First-principles data

* quaternary Heusler TiFeCoSb: DFT-r2SCAN atomic volume 13.8 Å³/atom
* Ba5Fe11BO23 (P3): DFT-r2SCAN (remark: the magnetic order is undecided) total magnetic moment per atom 0.12 Bohr magnetons per atom
* Ga5Al(BO3)6 (P-1), gap: G0W0, wavelength: 265, thickness: 500: r²SCAN with independent particles and G0W0's gap, at 265 nm refractive index n at 265 nm (below the direct band gap) 1.81, birefringence at 265 nm (if below the direct band gap) 0.092
* chalcopyrite CuBSe2 (I-42d): DFT-r2SCAN ρ_calc 5.71 g/cm³, ΔE vs. competing phases 42 meV per atom, cohesive energy 3.97 eV per atom
* W3FeB3 (Cmcm), no spin: DFT-r2SCAN atomic volume 10.2 Å³/atom
* KAuTe2 (P2/c): HSEsol calculated smallest direct band-gap energy Eg,dir 0.72 eV, ρ_calc 5.49 g/cm³, ΔE vs. competing phases 61 meV per atom
* KVMoF6 (Cm), transition: Curie: r²SCAN+U fit to orders, Monte Carlo Curie temperature from energy mapping 176 K
* Hf4NiPd (P4/nbm): DFT-PBE shear modulus G 20 GPa, Young's modulus 56 GPa